Simulation summary

YScGe2O7 (C2, no. 5) was studied in PBEsol, where its hole eff. mass (directional harmonic avg.) equals 1.882 m_e, its Hill-averaged shear modulus GH equals 39.26 GPa, its VRH Young's modulus equals 107.1 GPa, its VRH Poisson's ratio equals 0.364 and its longitudinal acoustic velocity (polycrystalline average) equals 6.360 km s⁻¹.

Within PBEsol, SrCaNBr (P-3m1, no. 164) (remark: doubtful) is found to have a hole eff. mass (directional harmonic avg.) of 3.926 m_e.

Within OFR2, Y2Au2S3O (Pm, no. 6) is found to have a hole eff. mass (directional harmonic avg.) of 0.863 m_e.

MgZnSe2 (P3m1, no. 156) was studied in PBEsol, where its hole eff. mass (directional harmonic avg.) equals 0.344 m_e, its Hill-averaged shear modulus GH equals 19.19 GPa, its VRH Young's modulus equals 51.59 GPa, its total-energy difference E − E_P-4m2 equals 2.94 meV/atom and its VRH Poisson's ratio equals 0.344.

LiPbIrH6 (F-43m, no. 216) was studied in TASK, where its hole eff. mass (directional harmonic avg.) equals 1.868 m_e.

Within LDA, RbScGeBr6 (P312, no. 149) is found to have a hole eff. mass (directional harmonic avg.) of 2.699 m_e.

Within BEEF-vdW, SrCa3S4 (Cmmm) is found to have a hole eff. mass (directional harmonic avg.) of 0.550 m_e, a Hill-averaged shear modulus GH of 36.61 GPa, a VRH Young's modulus of 89.08 GPa, a VRH Poisson's ratio of 0.217 and a longitudinal acoustic velocity (polycrystalline average) of 6.007 km s⁻¹.

NaZnSb (P-6m2) was studied in TASK (remark: doubtful), where its hole eff. mass (directional harmonic avg.) equals 0.510 m_e.